Simulation summary

With PBE+D3(BJ), we obtain for gamma-Si3N4 (Fd-3m) (remark: doubtful: it includes the strain energy of another functional's geometry) a ΔE relative to P63/m of 73.95 meV per atom. With PBE, we obtain for the sodium lithium scandium sulfide Na2LiSc3S6 (P2/m) (at 10 gigapascals) a longest Li–neighbour distance in the first coordination sphere of 2.489 angstrom and a volume change of -10.67 %. Calculations on TaWS2Se2 (P3m1) (+1% biaxial strain in the (0001) plane, other dimensions held) with r2SCAN yield a D(E) averaged from about 0.4 eV below to about 0.4 eV above EF of 0.321 states/eV per atom. With r2SCAN, we obtain for the calcium indium oxide Ca2In2O5 (I4/mmm) an E_form of -1.93 eV per atom.